Calculated properties

Calculations on ErTiGe (erbium titanium germanide) [#129] with r²SCAN yield a mass density of 7.77 g/cm³, a formation energy with respect to competing phases of -52 meV atom⁻¹ and a density of states at the Fermi energy of 0.39 per eV per atom. With r²SCAN, we obtain for NaHf4N5 [I4/m] a mass density of 11.59 g/cm³, a formation energy with respect to competing phases of 17 meV atom⁻¹, a cohesive energy per atom of 6.84 eV per atom and a density of states at the Fermi energy of 0.20 per eV per atom. With r²SCAN, we obtain for YSi2 (yttrium silicide) [#139] a mass density of 4.20 g/cm³, a formation energy with respect to competing phases of 367 meV atom⁻¹, a cohesive energy per atom of 4.76 eV per atom and a density of states at the Fermi energy of 0.47 per eV per atom. Measurements on YSi2 (phase not stated) find a density of 4.35 g/cm³ (pycnometry). With r²SCAN+U, we obtain for K6MnF8 (potassium manganese fluoride) [#225] a mass density of 2.55 g/cm³ and a formation energy with respect to competing phases of 14 meV atom⁻¹. With r²SCAN+U, we obtain for Zn4Fe4Rh3VO16 [#12] a mass density of 6.04 g/cm³ and a formation energy with respect to competing phases of 4 meV atom⁻¹. With r²SCAN, we obtain for LiYZn17 [R3m] a mass density of 6.89 g/cm³, a formation energy with respect to competing phases of 22 meV atom⁻¹, a cohesive energy per atom of 1.79 eV per atom and a density of states at the Fermi energy of 0.26 per eV per atom. Calculations on In3Se2S2 [#166] with r²SCAN yield a mass density of 4.78 g/cm³, a formation energy with respect to competing phases of 98 meV atom⁻¹, a cohesive energy per atom of 3.22 eV per atom and a density of states at the Fermi energy of 0.46 per eV per atom. Calculations on Zn3Ga intermetallic [#221] with r²SCAN yield a mass density of 7.32 g/cm³, a formation energy with respect to competing phases of 65 meV atom⁻¹, a cohesive energy per atom of 1.74 eV per atom and a density of states at the Fermi energy of 0.28 per eV per atom. With r²SCAN, we obtain for Hf2ZrAs [Cmcm] a mass density of 10.67 g/cm³, a formation energy with respect to competing phases of 2 meV atom⁻¹, a cohesive energy per atom of 6.08 eV per atom and a density of states at the Fermi energy of 0.56 per eV per atom. Calculations on Bi2Sn2S5 [P-3m1] with vdW-DF-cx yield a mass density of 6.04 g/cm³ and a formation energy with respect to competing phases of 34 meV atom⁻¹. With r²SCAN, we obtain for CaNi intermetallic [#166] a mass density of 3.32 g/cm³, a formation energy with respect to competing phases of -3 meV atom⁻¹, a cohesive energy per atom of 3.48 eV per atom and a density of states at the Fermi energy of 0.65 per eV per atom. With GGA-PBEsol, we obtain for Ag16BiMg7O32 (silver bismuth magnesium oxide) [#82] a mass density of 6.73 g/cm³, a formation energy with respect to competing phases of 58 meV atom⁻¹ and a density of states at the Fermi energy of 0.15 per eV per atom. Calculations on Nb3WSe8 (niobium tungsten selenide) [#8] with r²SCAN+rVV10 yield a mass density of 6.93 g/cm³, a formation energy with respect to competing phases of 9 meV atom⁻¹, a cohesive energy per atom of 5.10 eV per atom and a density of states at the Fermi energy of 0.20 per eV per atom. With r²SCAN, we obtain for CdO [Fm-3m] a mass density of 8.18 g/cm³, a formation energy with respect to competing phases of -339 meV atom⁻¹ and a cohesive energy per atom of 3.21 eV per atom. As measured, it has a density of 8150 kg/m³, or 8.15 g/cm³ (cubic, 298 K) and a cohesive energy of 148 kcal/mol (six-coordinate structure). With r²SCAN, we obtain for TlBaAg2Te4 (thallium barium silver telluride) [#63] (spin-restricted) a mass density of 7.08 g/cm³, a cohesive energy per atom of 3.04 eV per atom and a density of states at the Fermi energy of 0.195 per eV per atom. With HSE, we obtain for Ni16ZrTi7O32 (nickel zirconium titanium oxide) [#215] a mass density of 5.33 g/cm³ and a formation energy with respect to competing phases of 14 meV atom⁻¹. With r²SCAN+rVV10, we obtain for ordered Mg0.2Zn0.8O [#87] a mass density of 6.36 g/cm³, a formation energy with respect to competing phases of 59 meV atom⁻¹ and a cohesive energy per atom of 4.16 eV per atom. Calculations on Na6Ge2Se7 [#15] with r²SCAN+rVV10 yield a mass density of 3.59 g/cm³, a formation energy with respect to competing phases of -6 meV atom⁻¹ and a cohesive energy per atom of 3.24 eV per atom. With r²SCAN, we obtain for CaLu2O4 (calcium lutetium oxide) [#62] a mass density of 8.20 g/cm³, a formation energy with respect to competing phases of 32 meV atom⁻¹ and a cohesive energy per atom of 6.80 eV per atom. Experiment gives it a density of 8.09 g/cm³ (CaFe2O4 type, single crystal, X-ray diffraction). Calculations on Lu3Al5O12 garnet with r²SCAN yield a mass density of 6.72 g/cm³, a formation energy with respect to competing phases of -22 meV atom⁻¹ and a cohesive energy per atom of 6.81 eV per atom. As measured, Lu3Al5O12 (Ia-3d) has a density of 6.67 g/cm³ (garnet). Calculations on SrPd2Zn2 intermetallic [#139] with r²SCAN yield a mass density of 7.20 g/cm³, a formation energy with respect to competing phases of 49 meV atom⁻¹, a cohesive energy per atom of 3.14 eV per atom and a density of states at the Fermi energy of 0.30 per eV per atom. Calculations on Ti3TaGa2N2 (titanium tantalum gallium nitride) [#156] with r²SCAN yield a mass density of 7.80 g/cm³, a formation energy with respect to competing phases of 59 meV atom⁻¹, a cohesive energy per atom of 5.84 eV per atom and a density of states at the Fermi energy of 0.45 per eV per atom. Calculations on Mg2In2Te5 [P-3m1] with r²SCAN yield a mass density of 5.08 g/cm³, a formation energy with respect to competing phases of 32 meV atom⁻¹ and a cohesive energy per atom of 2.88 eV per atom. Calculations on Li2ThTe3 (lithium thorium telluride) [#12] with r²SCAN+rVV10 yield a mass density of 5.92 g/cm³, a formation energy with respect to competing phases of 6 meV atom⁻¹ and a cohesive energy per atom of 4.12 eV per atom. Calculations on NaInSn2 intermetallic [#19] with r²SCAN+rVV10 yield a mass density of 5.27 g/cm³, a formation energy with respect to competing phases of 7 meV atom⁻¹ and a cohesive energy per atom of 2.87 eV per atom. Calculations on LaCuSe2 [P3m1] with r²SCAN yield a mass density of 5.85 g/cm³, a formation energy with respect to competing phases of 96 meV atom⁻¹ and a cohesive energy per atom of 4.67 eV per atom. Measurements on LaCuSe2 (monoclinic, P21/c) find a density of 6.65 g/cm³ (X-ray). With r²SCAN+U, we obtain for CoTiAs2O6 [#15] a mass density of 4.51 g/cm³ and a formation energy with respect to competing phases of 75 meV atom⁻¹. With r²SCAN, we obtain for Gd12Ta3PO28 [#12] a mass density of 8.32 g/cm³, a formation energy with respect to competing phases of 62 meV atom⁻¹ and a cohesive energy per atom of 7.05 eV per atom. Calculations on La2IrGe2 [C2/m] with r²SCAN yield a mass density of 8.40 g/cm³, a formation energy with respect to competing phases of 0 meV atom⁻¹, a cohesive energy per atom of 5.50 eV per atom and a density of states at the Fermi energy of 0.65 per eV per atom. With r²SCAN+rVV10, we obtain for BiSbO4 [#14] a mass density of 7.77 g/cm³, a formation energy with respect to competing phases of 37 meV atom⁻¹ and a cohesive energy per atom of 4.35 eV per atom. With r²SCAN+D4, we obtain for Pt3Bi4Te2 (platinum bismuth telluride) [#12] a mass density of 11.65 g/cm³, a formation energy with respect to competing phases of 23 meV atom⁻¹ and a density of states at the Fermi energy of 0.40 per eV per atom. Calculations on Hf4C3 (hafnium carbide) [#12] with r²SCAN yield a mass density of 12.48 g/cm³, a formation energy with respect to competing phases of 13 meV atom⁻¹, a cohesive energy per atom of 7.87 eV per atom and a density of states at the Fermi energy of 0.29 per eV per atom.